tetragonal B2 Co1 Fe2 (#127) by HSE06 → density of states within about 0.2 eV of the Fermi level 0.186 states/eV per atom, spin polarisation near the Fermi level -21.91 %, largest spin moment on one atom 2.654 μB
anti-CdI2-type tantalum hemicarbide, shear strain of +2.25% between the [11̄00] and [0001] directions by GGA-PBEsol (remark: doubtful: the k-mesh, or the interpolation on it, may be too coarse) → density of states within about 0.2 eV of the Fermi level 0.248 states/eV per atom
rhombohedral Hf1 N4 Ti2 Zr1 (#160), under 9 GPa by OFR2 → density of states within about 0.2 eV of the Fermi level 0.336 states/eV per atom
SrAg4 (I4/mmm) by TPSS → density of states within about 0.2 eV of the Fermi level 0.361 states/eV per atom